First-principles data

[r2SCAN+rVV10//rev-vdW-DF2] conversion of surface-bound cyclo[C(CHCH2)CHCHCHCHCH] to cyclo[C(CHCH)CHCHCHCHCH] by O adatoms, with OH* as co-product, on Ru(10-15) (remark: the same calculation in rev-vdW-DF2 missed its lab check): activation barrier from the separately adsorbed reactants = 1.63 eV
[DFT (r2SCAN)] Hf2CuSi4 (space group Cmcm), r2SCAN structure, axes c < a < b: ballistic conductance per area (across the (001) plane) = 0.364 ×10¹⁵ S/m², ballistic conductance per area (across the (100) plane) = 0.417 ×10¹⁵ S/m², ballistic conductance per area (across the (010) plane) = 0.176 ×10¹⁵ S/m², ballistic conductance per area (across the (110) plane) = 0.416 ×10¹⁵ S/m², ballistic conductance per area (across the (101) plane) = 0.353 ×10¹⁵ S/m², ballistic conductance per area (across the (011) plane) = 0.364 ×10¹⁵ S/m²
[r2SCAN with semicore states] amorphous Ga-Zn-O with Ga:Zn = 1:5, Zn atom (bonded to 4 O at 1.86 to 2.06 Å), sample 2, generated by quenching, no defect introduced (remark: such values missed their lab check; a learned potential made the glass): quadrupole coupling C_Q of ⁶⁷Zn = 27.4 MHz
[DFT (r2SCAN)] amorphous In-Ga oxide (In:Ga = 3:1), O atom (neighbours In at 2.13 Å (which has 6 O), In at 2.17 Å (6 O), In at 2.26 Å (6 O), In at 2.39 Å (5 O); 3.6 Å from the defect) at interstitial H (charge -1; as H on metal; nearest metals In at 1.9 Å, In at 2.0 Å, Ga at 3.0 Å, In at 3.1 Å and In at 3.4 Å) (remark: such values missed their lab check; a learned potential made the glass; usually not the lowest form at this charge; includes a lasting rearrangement of the glass; the sign means little, as η is near 1): quadrupole coupling C_Q of ¹⁷O = -2.26 MHz, field-gradient asymmetry η = 0.98
[scalar-relativistic LDA] an isolated pair of neutral Li atoms, lowest electronic state found, classical scattering by the repulsive part of the potential, by centre-of-mass energy (remark: not checked against measurements): momentum-transfer cross section (at 100 eV) = 0.597 Å², momentum-transfer cross section (at 300 eV) = 0.210 Å², momentum-transfer cross section (at 1000 eV) = 0.0489 Å²
[PBE0-D3(BJ)//ωB97X-D3(BJ)] gaseous Mo(EtCp)2H, name: bis(ethylcyclopentadienyl)hydridomolybdenum (remark: not checked against measurements; a ground state's spin is unsure): adiabatic ionization energy = 5.76 eV
[PBE0-D3(BJ)/SMD//B3LYP-D4] H3O⁺-mediated Si–O bond hydrolysis in Si(OH)2F–OSiH3 (SiO2 cluster model) in aqueous solution, 1 further explicit water, etchant at 1 mol/L, associative path (remark: this method missed its lab check; in ωB97M-V/SMD it lies below a neighboring minimum, so is no barrier from that side; with so few waters the separated reactants lie too high, so the etchant seems too reactive): Gibbs energy of the first transition state relative to the separated reactants (Si-O forms and H transfer, 25 °C) = 76.3 kJ/mol
[r2SCAN-D4//ωB97X-D3(BJ)] gas-phase dissociative ionization e⁻ + GaCp → Ga⁺ + Cp + 2 e⁻ (remark: not checked against measurements): thermochemical threshold energy at 0 K = 9.74 eV
[ωB97M-V//ωB97X-D3(BJ)] gaseous Rh(allyl)2, name: bis(allyl)rhodium (remark: spin-contaminated): change in the cation's energy on relaxing from the neutral's geometry = -1.18 eV
[hybrid DFT (HSE06)] 3C-SiC (space group F-43m), interstitial Cu (remark: a lower state may be missing; this method missed its lab check): highest stable charge = 1 e, lowest stable charge = 0.00 e
[r2SCAN+rVV10] unsupported w-AlN(10-10) film (P6_3mc, 3 cation layers), uncovered surfaces (remark: not checked against measurements; it may have no barrier to the lower form; only metastable; the k-mesh can miss a band edge): electron affinity (from the bulk band edge, mean of both faces) = 1.40 eV
[optB88-vdW//rev-vdW-DF2] Si2H6* + F* -> SiH3SiH2* + HF* step on the Si-terminated tetragonal MoSi2(112) slab (remark: not checked against measurements): reaction energy (each species adsorbed separately) = 0.91 eV
[transition-state theory on rev-vdW-DF2//r2SCAN+rVV10] a-HfO2 with a surface OH coverage of 6.7 per nm², reaction [CH3O3S]* + Hf(NMe2)4 → NMe2* + [CH3O3S]Hf(NMe2)3* (Hf(NMe2)4 = tetrakis(dimethylamido)hafnium) at a full inhibitor layer of methanesulfonic acid (bound by MeSO3H + OH* → CH3SO3* + H2O; 4.2 per nm²), 1.19 nm² supercell, gas pressure 10 Pa (remark: not checked against measurements; from a constrained structure, not a true saddle; one patch of a glass that a learned potential made; the constraint may raise the top; with estimated vibrations): log10 of the rate constant of the reaction from the adsorbed state in s⁻¹ (250 °C) = -7.0
[hybrid DFT (HSE06)] V_O–H complex near the a-HfO2/a-InGaZnO4 interface, distance from interface 1 into the amorphous HfO2: 0.0 Å (remark: one site in one model; includes a wider rearrangement of the stack; a lower structure may be missing; the passivant doesn't stay bonded at the defect; its depth differs with its charge; not checked against measurements): binding energy (positive if bound) relative to interstitial H 5.6 Å into the amorphous HfO2 (Fermi level at the VBM of amorphous InGaZnO4) = 0.07 eV, binding energy (positive if bound) relative to interstitial H 5.6 Å into the amorphous HfO2 (Fermi level at mid-gap of amorphous InGaZnO4) = 0.07 eV, binding energy (positive if bound) relative to interstitial H 5.6 Å into the amorphous HfO2 (Fermi level at the CBM of amorphous InGaZnO4) = 0.07 eV
[optB88-vdW//rev-vdW-DF2] elementary step *IrCl(CO)3 + *Al → *Ir(CO)3 + *AlCl on the Al–Ir-terminated (110) surface of IrAl (remark: the same calculation in rev-vdW-DF2 missed its lab check; only an estimate, as no saddle converged): activation barrier from the separately adsorbed reactants = 0.02 eV
[LAK on r2SCAN geometries] amorphous InGaZnO4 with a low mass density of 5.53 g cm⁻³, In atom (bonded to 5 O at 2.01 to 2.27 Å), sample 5, generated by quenching, no defect introduced (remark: such values missed their lab check, which had only other elements; a learned potential made the glass): quadrupole coupling C_Q of ¹¹⁵In = -252 MHz